Computed values

CsGaBiH (P3m1), (11-20) surface, t_film = 13.6 Å
functional: HISS
remark: doubtful: it includes the strain energy of another functional's geometry
surface energy σ: 0.31 J m-2

Mo₈Rh₄AlNi₃ (I4/mmm)
functional: HSE06
remark: doubtful: it includes the strain energy of another functional's geometry
formation energy referenced to the P4/mmm phases of Mo₂RhAl and Mo₂RhNi: 9.549 meV per atom

YNp₃Sb₄ (Pm-3m)
functional: PBEsol
cell volume per atom: 28.6 A^3/atom

Li₆UO₆ (R-3m), (10-11) surface, t_film = 15.5 Å
functional: HSEsol
theoretical minimum direct energy gap: 4.126 eV

KAuC₂ (P4/mmm)
functional: DD-r²SCANH
theoretical widest DOS gap near the Fermi level EF: 3.548 eV
theoretical HOMO-LUMO energy gap ΔEHL: 3.548 eV

Pt₈Pd (I4/mmm)
functional: PBEsol
remark: without LO-TO splitting
highest-frequency Γ mode without LO–TO splitting: 191 cm⁻¹

As₇P (P1)
functional: HSE06+D3(BJ)
remark: doubtful: it includes the strain energy of another functional's geometry
E_f: 0.06 eV/atom

MgCd₂Zn₃Te₆ (Pmm2), neutral Te vacancy (site 6 of 6), 24 atoms/cell
functional: r2SCAN
theoretical widest DOS gap near the Fermi level EF: 1.347 eV
theoretical HOMO-LUMO energy gap ΔEHL: 1.347 eV